Task: estimate the HSE06 on r2SCAN geometries result for a Zn atom (bonded to 4 O; 3.58 Å from the defect) at an O vacancy (charge +2; the missing O was bonded to 2 In and 2 Zn; nearest metals In at 2.4 Å, Zn at 2.4 Å, In at 2.4 Å, Zn at 2.5 Å and Zn at 3.2 Å) in a-InGaZnO₄ (cooling rate 270 K/ps) (remark: such values missed their lab check; a learned potential made the glass; the sign means little, as η is near 1).
Answer: ⁶⁷Zn NQCC (C_Q) -23.8 MHz